Relaxed structures from a DFT study of BH2 adsorbed on Mo(110) precovered with 2.7 N(CH3)2 per nm²

They can include metastable forms and reference structures, such as a clean host or a free molecule. Learned potentials proposed many of the starting structures, and made any amorphous part.

A slab (BC6H20Mo64N3), relaxed in rev-vdW-DF2 with the first 32 atoms held:
94
Lattice="10.9074 0 0 -3.6358 10.2836 0 0 0 22.5" pbc="T T F"
Mo 0 0 6
Mo 2.727 0 6
Mo 5.454 0 6
Mo 8.181 0 6
Mo -0.909 2.571 6
Mo 1.818 2.571 6
Mo 4.545 2.571 6
Mo 7.272 2.571 6
Mo -1.818 5.142 6
Mo 0.909 5.142 6
Mo 3.636 5.142 6
Mo 6.363 5.142 6
Mo -2.727 7.713 6
Mo 0 7.713 6
Mo 2.727 7.713 6
Mo 5.454 7.713 6
Mo 0.909 1.285 8.226
Mo 3.636 1.285 8.226
Mo 6.363 1.285 8.226
Mo 9.089 1.285 8.226
Mo 0 3.856 8.226
Mo 2.727 3.856 8.226
Mo 5.454 3.856 8.226
Mo 8.181 3.856 8.226
Mo -0.909 6.427 8.226
Mo 1.818 6.427 8.226
Mo 4.545 6.427 8.226
Mo 7.272 6.427 8.226
Mo -1.818 8.998 8.226
Mo 0.909 8.998 8.226
Mo 3.636 8.998 8.226
Mo 6.363 8.998 8.226
Mo 5.464 0.003 10.438
Mo 1.828 2.571 10.436
Mo 9.083 5.137 10.444
Mo 2.723 0.006 10.471
Mo 8.161 0.003 10.464
Mo 10.901 0.009 10.475
Mo -0.902 2.552 10.473
Mo 4.56 2.567 10.468
Mo 7.268 2.568 10.487
Mo 0.89 5.146 10.463
Mo 3.638 5.152 10.487
Mo 6.35 5.164 10.461
Mo -2.72 7.708 10.463
Mo 0.007 7.7 10.461
Mo 2.73 7.7 10.499
Mo 5.46 7.707 10.458
Mo 0.022 3.873 12.546
Mo 3.574 1.287 12.554
Mo 2.702 3.832 12.559
Mo 8.194 3.896 12.555
Mo 7.218 6.42 12.601
Mo 6.381 8.949 12.565
Mo -1.826 8.987 12.61
Mo 0.929 9.044 12.646
Mo 3.628 9.058 12.571
Mo 0.885 1.214 12.697
Mo 6.437 1.315 12.692
Mo 9.123 1.342 12.7
Mo 5.404 3.806 12.698
Mo 4.544 6.335 12.717
Mo -0.903 6.422 12.662
Mo 1.846 6.476 12.723
B -0.028 7.755 14.096
N -0.435 1.29 14.462
N 5.885 2.53 14.452
N 3.228 6.439 14.465
H -0.672 6.861 14.694
H 0.556 8.663 14.717
H 3.913 1.707 14.771
H -0.317 3.42 14.784
H 7.822 3.4 14.791
H 3.047 4.328 14.81
H 3.372 8.574 14.764
H 6.676 9.448 14.798
C 4.828 2.002 15.33
C -0.297 2.46 15.345
C 3.339 7.619 15.334
C 10.422 0.12 15.354
C 6.961 2.975 15.35
C 3.13 5.284 15.369
H 0.446 0.023 15.946
H 5.182 1.113 15.885
H 7.359 2.132 15.949
H 0.653 2.417 15.91
H 4.26 7.567 15.945
H 9.563 0.196 16.05
H 6.599 3.762 16.04
H 4.031 5.198 16.008
H 2.238 5.371 16.02
H 2.462 7.707 16.005
H 9.776 2.518 16.071
H 4.498 2.763 16.064

A slab (BC6H20Mo64N3), relaxed in rev-vdW-DF2 with the first 32 atoms held:
94
Lattice="10.9074 0 0 -3.6358 10.2836 0 0 0 22.5" pbc="T T F"
Mo 0 0 6
Mo 2.727 0 6
Mo 5.454 0 6
Mo 8.181 0 6
Mo -0.909 2.571 6
Mo 1.818 2.571 6
Mo 4.545 2.571 6
Mo 7.272 2.571 6
Mo -1.818 5.142 6
Mo 0.909 5.142 6
Mo 3.636 5.142 6
Mo 6.363 5.142 6
Mo -2.727 7.713 6
Mo 0 7.713 6
Mo 2.727 7.713 6
Mo 5.454 7.713 6
Mo 0.909 1.285 8.226
Mo 3.636 1.285 8.226
Mo 6.363 1.285 8.226
Mo 9.089 1.285 8.226
Mo 0 3.856 8.226
Mo 2.727 3.856 8.226
Mo 5.454 3.856 8.226
Mo 8.181 3.856 8.226
Mo -0.909 6.427 8.226
Mo 1.818 6.427 8.226
Mo 4.545 6.427 8.226
Mo 7.272 6.427 8.226
Mo -1.818 8.998 8.226
Mo 0.909 8.998 8.226
Mo 3.636 8.998 8.226
Mo 6.363 8.998 8.226
Mo 1.832 2.571 10.437
Mo 0.9 5.14 10.447
Mo -1.812 5.154 10.447
Mo 8.165 7.712 10.446
Mo 1.826 10.279 10.432
Mo 10.904 0.007 10.486
Mo 4.554 2.56 10.46
Mo 7.283 2.565 10.461
Mo 9.997 2.559 10.492
Mo 6.358 5.148 10.475
Mo 3.634 5.153 10.473
Mo -0.001 7.715 10.486
Mo 2.727 7.704 10.491
Mo 5.465 7.715 10.453
Mo -0.911 10.281 10.481
Mo 4.527 10.281 10.472
Mo 3.601 1.3 12.554
Mo 2.735 3.829 12.564
Mo 0.023 3.875 12.555
Mo 5.452 3.853 12.608
Mo -0.895 6.412 12.564
Mo 7.225 6.446 12.594
Mo 3.61 9.013 12.561
Mo 6.396 8.963 12.577
Mo 0.872 1.244 12.7
Mo 6.375 1.258 12.659
Mo 9.114 1.333 12.715
Mo 8.183 3.907 12.657
Mo 4.54 6.356 12.702
Mo 1.853 6.464 12.697
Mo -1.796 9.033 12.688
Mo 0.886 8.962 12.684
B 7.231 2.607 14.094
N -0.431 1.27 14.47
N 3.205 6.419 14.458
N -0.456 8.986 14.451
H 6.599 1.723 14.711
H 7.827 3.524 14.698
H 3.253 0.828 14.798
H -0.318 3.394 14.802
H 3.076 4.293 14.796
H -0.542 6.848 14.759
H 3.304 8.552 14.778
H 6.734 9.421 14.787
C 10.336 0.099 15.347
C 3.329 7.592 15.338
C -0.547 7.807 15.326
C -0.354 2.436 15.363
C 3.168 5.25 15.353
C -0.364 10.148 15.35
H 9.382 0.138 15.905
H 4.099 5.167 15.946
H 4.275 7.555 15.911
H -1.473 7.835 15.931
H 0.569 10.115 15.944
H 0.552 2.382 15.996
H 9.662 2.503 16.016
H 2.306 5.314 16.046
H 0.32 7.744 16.013
H 0.259 0.04 16.079
H 2.486 7.647 16.056
H -1.222 10.184 16.051

A slab (BC6H20Mo64N3), relaxed in rev-vdW-DF2 with the first 32 atoms held:
94
Lattice="10.9074 0 0 -3.6358 10.2836 0 0 0 22.5" pbc="T T F"
Mo 0 0 6
Mo 2.727 0 6
Mo 5.454 0 6
Mo 8.181 0 6
Mo -0.909 2.571 6
Mo 1.818 2.571 6
Mo 4.545 2.571 6
Mo 7.272 2.571 6
Mo -1.818 5.142 6
Mo 0.909 5.142 6
Mo 3.636 5.142 6
Mo 6.363 5.142 6
Mo -2.727 7.713 6
Mo 0 7.713 6
Mo 2.727 7.713 6
Mo 5.454 7.713 6
Mo 0.909 1.285 8.226
Mo 3.636 1.285 8.226
Mo 6.363 1.285 8.226
Mo 9.089 1.285 8.226
Mo 0 3.856 8.226
Mo 2.727 3.856 8.226
Mo 5.454 3.856 8.226
Mo 8.181 3.856 8.226
Mo -0.909 6.427 8.226
Mo 1.818 6.427 8.226
Mo 4.545 6.427 8.226
Mo 7.272 6.427 8.226
Mo -1.818 8.998 8.226
Mo 0.909 8.998 8.226
Mo 3.636 8.998 8.226
Mo 6.363 8.998 8.226
Mo 5.438 0.024 10.449
Mo -0.006 7.712 10.444
Mo 2.724 0.014 10.501
Mo 8.175 0.016 10.469
Mo 10.896 0.007 10.461
Mo -0.889 2.555 10.463
Mo 1.823 2.555 10.475
Mo 4.558 2.562 10.468
Mo 7.283 2.556 10.471
Mo 3.619 5.145 10.451
Mo 9.07 5.141 10.452
Mo 0.9 5.152 10.461
Mo 6.351 5.156 10.47
Mo -2.709 7.707 10.469
Mo 2.73 7.709 10.472
Mo 5.463 7.697 10.463
Mo 5.437 3.839 12.549
Mo 3.643 8.979 12.544
Mo 0.01 3.855 12.575
Mo 2.706 3.903 12.571
Mo 8.194 3.865 12.558
Mo 1.848 6.428 12.613
Mo -1.822 8.972 12.58
Mo 6.382 9.021 12.557
Mo 3.639 1.244 12.714
Mo 9.102 1.228 12.703
Mo 6.354 1.339 12.698
Mo 0.91 1.36 12.715
Mo -0.944 6.4 12.666
Mo 7.236 6.364 12.683
Mo 4.557 6.49 12.703
Mo 0.926 9.015 12.652
B 0.077 7.649 14.085
N 7.726 1.292 14.439
N 2.259 1.387 14.462
N 5.904 6.435 14.451
H 2.506 3.533 14.729
H -0.609 6.799 14.698
H 0.652 8.57 14.699
H 7.949 3.415 14.764
H 5.67 4.319 14.781
H 6.14 8.551 14.782
H 3.875 9.461 14.786
H -1.678 9.585 14.886
C 7.618 0.134 15.338
C 7.834 2.461 15.323
C 2.353 2.59 15.303
C 5.789 5.271 15.341
C 6.033 7.597 15.342
C 2.113 0.265 15.406
H 1.426 2.748 15.887
H 8.519 0.035 15.977
H 3.014 0.147 16.039
H 6.729 0.229 15.991
H 8.719 2.371 15.983
H 3.21 2.509 16.001
H 6.929 2.574 15.953
H 6.691 5.158 15.975
H 4.904 5.37 15.999
H 6.93 7.498 15.985
H 5.142 7.709 15.991
H 1.236 0.43 16.062

A slab (BC6H20Mo64N3), relaxed in rev-vdW-DF2 with the first 32 atoms held:
94
Lattice="10.9074 0 0 -3.6358 10.2836 0 0 0 22.5" pbc="T T F"
Mo 0 0 6
Mo 2.727 0 6
Mo 5.454 0 6
Mo 8.181 0 6
Mo -0.909 2.571 6
Mo 1.818 2.571 6
Mo 4.545 2.571 6
Mo 7.272 2.571 6
Mo -1.818 5.142 6
Mo 0.909 5.142 6
Mo 3.636 5.142 6
Mo 6.363 5.142 6
Mo -2.727 7.713 6
Mo 0 7.713 6
Mo 2.727 7.713 6
Mo 5.454 7.713 6
Mo 0.909 1.285 8.226
Mo 3.636 1.285 8.226
Mo 6.363 1.285 8.226
Mo 9.089 1.285 8.226
Mo 0 3.856 8.226
Mo 2.727 3.856 8.226
Mo 5.454 3.856 8.226
Mo 8.181 3.856 8.226
Mo -0.909 6.427 8.226
Mo 1.818 6.427 8.226
Mo 4.545 6.427 8.226
Mo 7.272 6.427 8.226
Mo -1.818 8.998 8.226
Mo 0.909 8.998 8.226
Mo 3.636 8.998 8.226
Mo 6.363 8.998 8.226
Mo 0.019 0.02 10.425
Mo 4.551 2.565 10.444
Mo 0.917 5.141 10.449
Mo 5.441 7.732 10.447
Mo 1.803 2.577 10.46
Mo 7.248 2.577 10.454
Mo 9.982 2.589 10.482
Mo 3.649 5.13 10.468
Mo 6.354 5.144 10.492
Mo 9.088 5.133 10.472
Mo -0.014 7.715 10.451
Mo 2.738 7.715 10.504
Mo 8.172 7.722 10.457
Mo -0.897 10.271 10.461
Mo 1.831 10.262 10.484
Mo 4.557 10.276 10.466
Mo 9.083 1.259 12.542
Mo 1.795 6.412 12.549
Mo 0.913 1.255 12.581
Mo 3.638 1.277 12.573
Mo 6.336 1.327 12.577
Mo 2.677 3.837 12.566
Mo -0.922 6.473 12.557
Mo 7.268 6.457 12.592
Mo -1.782 9.017 12.598
Mo 6.332 9.006 12.644
Mo -0.026 3.793 12.68
Mo 5.512 3.839 12.689
Mo 8.199 3.933 12.7
Mo 3.634 8.892 12.749
Mo 0.912 9.068 12.712
Mo 4.542 6.334 12.768
B 5.377 7.936 14.258
N -1.342 3.878 14.449
N 4.894 4.877 14.486
H 6.397 8.711 14.494
N 2.213 8.976 14.46
H 2.799 4.301 14.667
H 6.107 0.805 14.804
H 9.387 1.756 14.791
H -1.226 6.011 14.77
H 1.991 6.853 14.757
H 6.879 5.464 14.981
C 9.518 2.708 15.345
C 3.739 4.413 15.264
C -1.193 5.049 15.328
C 2.058 7.804 15.333
H 5.047 7.564 15.358
C 2.332 10.135 15.359
C 5.985 5.036 15.464
H 3.946 3.446 15.758
H -0.45 2.603 15.922
H 6.262 4.056 15.901
H -0.236 5.009 15.881
H 1.134 7.886 15.937
H 3.468 5.156 16.041
H 2.928 7.689 16.008
H 3.203 10.016 16.031
H 1.417 10.267 15.969
H 8.673 2.795 16.056
H 8.889 5.109 16.066
H 5.681 5.714 16.285

A slab (C6H18Mo64N3), relaxed in rev-vdW-DF2 with the first 32 atoms held:
91
Lattice="10.9074 0 0 -3.6358 10.2836 0 0 0 22.5" pbc="T T F"
Mo 0 0 6
Mo 2.727 0 6
Mo 5.454 0 6
Mo 8.181 0 6
Mo -0.909 2.571 6
Mo 1.818 2.571 6
Mo 4.545 2.571 6
Mo 7.272 2.571 6
Mo -1.818 5.142 6
Mo 0.909 5.142 6
Mo 3.636 5.142 6
Mo 6.363 5.142 6
Mo -2.727 7.713 6
Mo 0 7.713 6
Mo 2.727 7.713 6
Mo 5.454 7.713 6
Mo 0.909 1.285 8.226
Mo 3.636 1.285 8.226
Mo 6.363 1.285 8.226
Mo 9.089 1.285 8.226
Mo 0 3.856 8.226
Mo 2.727 3.856 8.226
Mo 5.454 3.856 8.226
Mo 8.181 3.856 8.226
Mo -0.909 6.427 8.226
Mo 1.818 6.427 8.226
Mo 4.545 6.427 8.226
Mo 7.272 6.427 8.226
Mo -1.818 8.998 8.226
Mo 0.909 8.998 8.226
Mo 3.636 8.998 8.226
Mo 6.363 8.998 8.226
Mo 1.828 2.57 10.444
Mo 1.822 10.281 10.444
Mo 2.715 0.007 10.461
Mo 8.158 0.006 10.461
Mo 10.897 0.011 10.479
Mo -0.902 2.558 10.468
Mo 4.563 2.564 10.465
Mo 7.267 2.568 10.479
Mo -1.82 5.148 10.451
Mo 0.897 5.146 10.456
Mo 3.644 5.149 10.486
Mo 6.353 5.162 10.455
Mo -2.724 7.713 10.454
Mo 0.007 7.703 10.465
Mo 2.735 7.699 10.483
Mo 5.457 7.707 10.466
Mo 2.714 3.819 12.549
Mo 8.197 3.904 12.549
Mo 3.584 1.257 12.563
Mo 0.009 3.898 12.556
Mo 7.239 6.426 12.608
Mo -0.884 6.455 12.608
Mo -1.811 8.966 12.596
Mo 0.909 8.998 12.587
Mo 6.37 8.952 12.561
Mo 3.599 9.069 12.578
Mo 0.884 1.225 12.687
Mo 6.442 1.318 12.696
Mo 9.119 1.344 12.695
Mo 5.409 3.81 12.703
Mo 4.554 6.332 12.706
Mo 1.83 6.498 12.703
N 3.192 6.446 14.444
N -0.436 1.3 14.452
N 5.881 2.529 14.454
H 3.905 1.7 14.756
H -0.34 3.433 14.775
H 7.813 3.393 14.814
H 3.014 4.332 14.786
H 3.379 8.581 14.761
H 6.696 9.458 14.794
C 10.422 0.132 15.348
C 4.815 2.002 15.321
C -0.301 2.472 15.333
C 3.102 5.287 15.346
C 3.283 7.624 15.322
C 6.95 2.966 15.365
H 0.441 0.047 15.95
H 5.165 1.117 15.885
H 0.654 2.44 15.89
H 2.372 7.734 15.943
H 9.556 0.201 16.035
H 7.338 2.117 15.964
H 4.473 2.767 16.046
H 4.008 5.201 15.978
H 2.214 5.369 16.003
H 4.166 7.55 15.985
H 9.777 2.52 16.067
H 6.582 3.749 16.057
